Computed values

With r²SCAN+rVV10, we obtain for triclinic C<sub>26</sub>H<sub>24</sub>CuF<sub>2</sub>N<sub>4</sub>O<sub>8</sub> (P-1, No. 2) an n-type DOS effective mass of 12 m_e, an effective density of states in the conduction band at 300 K of 1e+21 cm⁻³, a splitting between the lowest CB and the next like-spin CB of 0.79 eV, an energy of the opposite-spin conduction band minimum above the CBM of 0.77 eV, a valence-band density-of-states effective mass of 8.1 m_e and an effective valence band density of states (300 K) of 5.8e+20 cm⁻³.

Calculations on monoclinic KGeVS<sub>3</sub> (P2<sub>1</sub>/m, No. 11) with DFT (r2SCAN) yield an n-type DOS effective mass of 5.9 m_e, an effective density of states in the conduction band at 300 K of 3.6e+20 cm⁻³, a splitting between the lowest CB and the next like-spin CB of 0.00 eV, an energy of the opposite-spin conduction band minimum above the CBM of 0.70 eV, a m<sub>h</sub>* of 0.71 m_e and a valence-band density-of-states effective mass of 1.2 m_e.

Calculations on CaMnGeO4 (Pnma) with r²SCAN+U yield an n-type DOS effective mass of 0.43 m_e, an effective density of states in the conduction band at 300 K of 7e+18 cm⁻³, a splitting between the lowest CB and the next like-spin CB of 1.10 eV, a m<sub>h</sub>* of 13 m_e, a valence-band density-of-states effective mass of 16 m_e and an effective valence band density of states (300 K) of 1.6e+21 cm⁻³.

With DFT (r2SCAN), we obtain for hexagonal Nd<sub>4</sub>MnOSe<sub>6</sub> (P6<sub>3</sub>mc, No. 186) an n-type DOS effective mass of 3.1 m_e, an effective density of states in the conduction band at 300 K of 1.4e+20 cm⁻³, a splitting between the lowest CB and the next like-spin CB of 0.05 eV, a m<sub>h</sub>* of 1.6 m_e, a valence-band density-of-states effective mass of 3.1 m_e and an effective valence band density of states (300 K) of 1.4e+20 cm⁻³.